Calculated properties

Compound & Space group & System & Theory & Formation energy [eV per atom] & expt. \\
\hline
Rb2OsF6 & P-3m1 & - & r2SCAN+rVV10 & -2.56 & - \\
As1 F1 Mn1 O2 & Pmn2$_{1}$, #31 & - & r2SCAN+U & -1.88 & - \\
B6 P1 Ru7 & P$\bar{6}$, #174 & - & DFT-r2SCAN & -0.36 & - \\
Na5 O10 Ru3 & C2/m, #12 & - & DFT-r2SCAN & -1.44 & - \\
UBN & Cmcm & no spin & DFT-r2SCAN & -1.12 & - \\
Te1 Ti2 V1 & P4$_{2}$/mmc, #131 & - & DFT-PBE & -0.25 & - \\
F1 Hf1 O3 Y1 & Fd$\bar{3}$m, #227 & - & r2SCANh & -3.89 & - \\
LiGeN & P3m1 & - & vdW-DF-cx & -0.41 & - \\
Ag7Hg2Cl11 & C2/m & - & DFT-r2SCAN & -0.65 & - \\
Cs3NiO2(O2)2 & C2 & - & r2SCAN+U & -1.08 & - \\
Na3POS3 & Cmc21 & - & DFT-PBE & -1.24 & - \\
As2 Ra1 Rb4 & Pnma, #62 & - & r2SCAN+rVV10 & -0.58 & - \\
Er3 La1 N2 O3 & Cmcm, #63 & - & DFT-PBE & -2.68 & - \\
Bi2 Rh1 & P2$_{1}$/c, #14 & - & DFT-r2SCAN & -0.22 & - \\
Al1 Co1 Si1 & I4/mmm, #139 & - & DFT-r2SCAN & -0.40 & - \\
Mg1 O3 Zr1 & R$\bar{3}$, #148 & - & DFT-r2SCAN & -3.36 & - \\
I2 Mn1 & P4$_{2}$/nmc, #137 & - & r2SCAN+U+rVV10 & -0.79 & I2 Mn1 (P-3m1): formation enthalpy -242.7 kJ/mol, or -0.8385 eV/atom (298 K) \\
Al1 K1 O8 Pt3 & R$\bar{3}$m, #166 & - & DFT-r2SCAN & -1.32 & - \\
CuZnFe4O8 & Cm & - & r2SCAN+U & -1.53 & - \\
Tb2ThC2F2 & R-3m & - & DFT-r2SCAN & -2.03 & - \\
orthorhombic BeSiN$_{2}$ & - & - & DFT-HSE06 & -1.31 & - \\
Li2 N1 Ni1 & P6/mmm, #191 & - & DFT-PBEsol & -0.38 & - \\
CsCl-type TiN & - & - & DFT-PBE & -0.81 & TiN (Fm-3m): formation enthalpy -337.86 kJ/mol (298 K) \\
Mn2RhP2 & P-4m2 & - & DFT-r2SCAN & -0.63 & - \\